DFT results

non-crystalline SiCN hydrogenated to 39 at.% H (cell formula Si₃₆N₂₂C₂₈H₅₄), reaction Si-C + NH3 → Si-NH2 + H-C of one molecule with one Si-C bond, for one 1.96 Å Si–C bond selected for low transition-state energy, attacked Si coordinated by 1 N and 3 C, leaving C by 1 H and 3 Si, at 102°, 111° and 121° to the breaking bond; PBE0-D3(BJ) on r2SCAN+rVV10 geometries (remark: the glass is a bond-switching model); theoretical Γ-point band gap of the cell before the molecule is introduced 5.67 eV; theoretical Γ-point band gap of the supercell in the pre-reaction complex 5.66 eV; theoretical zone-centre energy gap of the cell at the reaction's saddle point 4.76 eV; theoretical Γ-point band gap of the product supercell 5.77 eV
LaAlO₃ in the amorphous state, reaction La-O + NH3 → La-NH2 + H-O of one molecule with one La-O bond, at one representative 2.33 Å La–O bond, attacked La coordinated by 7 O, leaving O by 1 Al and 2 La at 98° and 131° to that bond; PBE0-D3(BJ) on r2SCAN+rVV10 geometries (remark: a learned potential made the glass); theoretical Γ-point band gap of the cell before the molecule is introduced 6.04 eV; theoretical Γ-point band gap of the supercell in the pre-reaction complex 6.15 eV; theoretical zone-centre energy gap of the cell at the reaction's saddle point 6.14 eV; theoretical Γ-point band gap of the product supercell 6.06 eV